DFT results

As measured, BN (hexagonal, P63/mmc) has a band gap of 5.9 eV (monolayer, 298 K, approximate value). We ran HSE06@PBE on a sheet of BN [Fmm2, No. 42] (2 layers) and found that its computed band gap is 5.4 eV. In the lab, Si0.5Ge0.5 (alloy, amorphous) shows an optical gap of 1.43 eV (film, hydrogenated a-Si,Ge:H, about 50 at.% Ge, magnetron sputtered, Tauc plot). When the (11-20) face of ordered Si0.5Ge0.5 [P3m1, No. 156] (4.0 Å film, hydrogen-capped) is calculated with r2SCAN+SOC, the computed band gap is 2.3 eV.